HfVPd2Ni4Ge4 (#107) was studied in PBE, where its density of states within about 0.4 eV of the Fermi energy equals 0.839 states/eV per atom.
Mn2Fe2Co (#12) was studied in PBEsol, where its E_form equals 0.1 eV per atom.
Within PBE, a neutral Fe antisite on the Li site (site 1 of 2) in Li2FeNiO4 (#119) (calculated in a cell of 32 atoms) is found to have a density of states within about 0.4 eV of the Fermi energy of 0.618 states/eV per atom, a degree of spin polarisation around EF of -48.18 %, a net magnetic moment of the simulation cell (spin only) of 13.43 Bohr magnetons and a largest atomic spin magnetic moment of 2.374 Bohr magnetons.
Within PBE+D3(BJ), an O atom occupying a N lattice site (next to 3 Ge) in ordered Ge1.5Si1.5N4 (#146) (1 in every 16 substituted) (remark: doubtful) is found to have a net magnetic moment of the simulation cell (spin only) of 0.407 Bohr magnetons and a largest atomic spin magnetic moment of 0.024 Bohr magnetons.
The (110) facet of ordered Sn0.5Si0.5O2 (#20) (film 5.1 angstroms in thickness) was studied in PBE (remark: doubtful: it includes the strain energy of another functional's geometry), where its specific surface energy equals 0.4 J/m^2.
Sn2GeN4 (#11) was studied in PET-OMat-S+D3(BJ) (machine-learned potential), where its mean atomic volume equals 15 Å^3/atom.
ordered HfTi0.5Zr1.5N2 (#8) was studied in PET-OMat-S (machine-learned potential), where its bulk elastic modulus equals 177 GPa.
Si at a substitutional site in a sheet of C (1 in every 32 substituted) was studied in PBEsol (remark: doubtful), where its electron affinity equals 4.4 eV.
Within HSE06, an Yb atom occupying a Ti lattice site in TiO2 (#227) (x_Yb = 25%) (remark: doubtful) is found to have a theoretical largest Eg near the Fermi energy of 3.650 eV. Measurements on TiO2 (TiO2(B)) find a band gap of 3.0 eV (n-type).
SiSn (Imm2) was studied in LDA, where its lattice parameter a equals 4.172 Å, its b-axis lattice constant equals 4.221 Å and its c lattice constant equals 17.89 Å.
Within r2SCAN, the (010) facet of PdNiGe2 (#26) (film 12.0 angstroms in thickness) is found to have a density of states within about 0.2 eV of the Fermi energy of 0.449 states/eV per atom.
Within WC, ordered AgAl0.5Ga0.5Te2 (#82) is found to have an orientationally averaged effective hole mass (harmonic average) of 0.137 m0.